Computed values

compound  space group  functional  result
Tl$_{2}$AgAsCl$_{6}$  I4/m  r2SCAN+rVV10  Bader partial charge averaged over Tl sites 0.80 e; Bader partial charge averaged over Ag sites 0.66 e; Bader partial charge averaged over As sites 1.33 e; Bader partial charge averaged over Cl sites -0.60 e
LaAcIn$_{2}$Se$_{4}$  P2/m  r2SCAN+rVV10 shifted to the HSE06 gap  n$_{∞}$ 2.77; ε$_{inf}$ 7.65; optical constant n at 589 nm 3.12; zero-frequency electronic birefringence Δn(0) 0.045; optical anisotropy Δn (589 nm) 0.128; optical absorption edge at 1 μm⁻¹ (direct transitions only) 2.32 eV
NaNi$_{2}$AtO$_{6}$  R3  r2SCAN+U  NN At–O separation 2.01 Å; NN Ni–O separation 2.01 Å; NN Na–O separation 2.23 Å
YNiRh$_{2}$  R-3m  DFT-r2SCAN  n(Y 4d) per atom summed over filled states 2.0; occupied Y 4d band centre relative to E$_{F}$ -2.52 eV; n(Ni 3d) per atom summed over filled states 8.8; occupied Ni 3d band centre relative to E$_{F}$ -1.75 eV; n(Rh 4d) per atom summed over filled states 8.3; occupied Rh 4d band centre relative to E$_{F}$ -2.71 eV